DFT results

orthorhombic Pca2₁ Hf₀.₅Zr₀.₅O₂, (001) layer biaxially strained by 0%, one Hf₁₆Zr₁₆O₆₄ quasirandom cell, no configurational averaging by PBEsol (remark: not checked against measurements) -> lattice constant a 5.242 Å, lattice constant b 5.034 Å, lattice constant c 5.056 Å
bare ruthenium(0001), reaction [C2H3O2]* + RuCpEt(CO)2 → [C2H3O2]Ru(C5H5)Et(CO)* + CO (RuCpEt(CO)2 = dicarbonyl(cyclopentadienyl)(ethyl)ruthenium) at a full inhibitor layer of acetic acid (bound by AcOH → C2H3O2* + ½ H2; 7.6 per nm²), surface cell area 1.57 nm², p = 10 Pa by transition-state theory on rev-vdW-DF2//r²SCAN+rVV10 (remark: not checked against measurements; a higher saddle may lie on the way; an unconfirmed saddle; with estimated vibrations) -> log10 of the net rate per site in s⁻¹, ignoring competing reactions (150 °C) -34.4, log10 of the net rate per site in s⁻¹, ignoring competing reactions (250 °C) -28.5, log10 of the net rate per site in s⁻¹, ignoring competing reactions (350 °C) -24.3
amorphous In-Ga-Zn oxide (In:Ga:Zn = 2:1:1), O atom (bonded to 2 In, 1 Ga and 1 Zn; 3.36 Å from the defect) at an O vacancy (charge 0; the missing O was bonded to 1 In, 1 Ga and 1 Zn; nearest metals Ga at 1.4 Å, In at 1.8 Å, Zn at 2.0 Å, In at 3.6 Å and In at 3.8 Å) by HSE06 on r²SCAN geometries (remark: such values missed their lab check; a learned potential made the glass) -> quadrupole coupling C_Q of ¹⁷O 1.26 MHz
molecular O₂ interstitial defect in amorphous GaZnO (Ga/Zn = 1/5), at the edge of a void, where it stays an S = 1 O₂ molecule at net charge 0, one O with no metal neighbor and the other attached to Zn at 2.46 Å by HISS (remark: a learned potential made the glass; not checked against measurements, and a related check on crystals missed; one site in one model; includes a lasting rearrangement of the glass) -> effective correlation energy U 0.65 eV
amorphous Si₃N₄ with 4.3×10¹⁴ cm⁻² NH₂ and 4.3×10¹⁴ cm⁻² NH, reaction NH2* + nPrCOOH → C4H7O2* + NH3 (nPrCOOH = butanoic acid), surface cell area 1.16 nm², p = 10 Pa by transition-state theory on HSE06-D3(BJ)//r²SCAN+rVV10 (remark: r2SCAN+rVV10 missed its lab check on sticking probabilities; its edge-sharing tetrahedra may be unusually reactive; one patch of a glass that a learned potential made; the slab has a lower form) -> Arrhenius activation energy of the reaction from the adsorbed state (250 °C) 1.05 eV, log10 of the rate constant of the reaction from the adsorbed state in s⁻¹ (250 °C) 3.0, log10 of the reverse rate constant in s⁻¹ (250 °C) 5.5, log10 of the reaction probability per collision (250 °C) -4.4
wurtzite Al₀.₆₇Sc₀.₃₃N alloyed with B at 2.08% of the cation sites, zero stress, one Al₃₁Sc₁₆BN₄₈ special quasirandom structure (SQS), single-domain by LDA (remark: not checked against measurements) -> piezoelectric constant e33 2.99 C/m², piezoelectric constant e31 -0.84 C/m², piezoelectric constant e15 -0.26 C/m², piezoelectric constant e31,f of a clamped film -3.09 C/m²
hydroxylated MgO(111), with 13.1 bridging OH per nm², band of the O-H stretch of hydrogen-bonded OH bonded to three Mg (2 modes per cell) at the reacting site after the step O-H* + MoO2Cl2 → O-MoO2Cl* + HCl, cell area 0.9 nm² by r²SCAN+rVV10 (remark: not checked against measurements; the product may have lower forms) -> infrared intensity (per cell, field normal to the surface) 45 km/mol
gas-phase reaction GaEt3 + NH3 → GaEt2(NH2) + C2H6 by PBE0-D3(BJ) (remark: not checked against measurements; the barrier from the reactants' complex may be much higher) -> activation enthalpy at 298 K (one step, from separated reactants) 55.6 kJ/mol, activation entropy at 298 K and 1 bar (one step, from separated reactants) -150 J/(mol K)